When dilute-limit Ta incorporation in Ru₂B₃ [No. 194] is calculated with DFT (r2SCAN), the ΔH_sol(Ta on Ru site) is -0.46 eV, the enthalpy of solution of Ta substituting for Ru at the solubility limit is 1.51 eV, the Ta_Ru defect relaxation volume ΔV_rel is 4.4 Å^3 and the binding energy between a vacancy and substitutional tantalum on the ruthenium site is 0.00 eV.